We ran r²SCAN+D4 on rhombohedral LiGaTe2 (lithium gallium ditelluride) in #166 and found that its average volume per atom is 24.4 Å³/atom.
When monoclinic C2F4 (tetrafluoroethene) in #14 (under 2 GPa pressure) is calculated with rVV10, the calculated band gap Eg is 4.85 eV.